## Pt5Ag (Cmmm)
r2SCAN results
density of states within about 0.2 eV of the Fermi level: 1.022 states/eV per atom

## GaTeS (No. 14)
PBEsol+D3(BJ) results
remark: doubtful: it includes the strain energy of another functional's geometry
formation energy: -0.42 eV per atom

## half-Heusler YNiBi (F-43m), -2% biaxial strain in the (001) plane
PBEsol results
remark: doubtful: the gap is so narrow that the bands may be crossed or inverted
calculated smallest direct gap: 0.895 eV

## Lu2CuO4 (No. 139)
optB88-vdW results
density of states within about 0.2 eV of the Fermi level: 0.096 states/eV per atom

## NiAs-type MgTe, +3% biaxial strain in the (0001) plane
TPSS results
electron effective mass: 0.29 electron masses

## Cd3GeS3Te (Amm2)
HLE17 results
calculated band gap: 1.60 eV

## Fe2Pt3Ni3 (No. 8)
EAM (force field) results
remark: without LO-TO splitting
highest zone-center phonon: 283 cm⁻¹

## Hf2ZrSiS8 (No. 111)
r2SCAN results
calculated band gap: 0.99 eV

## FePt5 (Cmmm), spins alternating (001) planes
PBEsol results
density of states within about 0.4 eV of the Fermi level: 1.054 states/eV per atom
largest spin moment on one atom: 3.203 μB
energy relative to the ferromagnetic start: -6.75 meV per Fe atom

## Ba2ZrO2Se2 (No. 139)
PBEsol results
hole mass (harmonic mean over directions): 0.389 m_e
shear modulus (Hill average): 42.63 GPa
Young's modulus (Hill average): 107.0 GPa
elastic constant C11: 163.4 GPa
elastic constant C12: 86.84 GPa

## Ga4AlBAs6 (P3m1)
MGGAC results
electron effective mass: 0.16 electron masses

## W3MnSe8 (R-3m)
rev-vdW-DF2 results
calculated band gap: 0.00 eV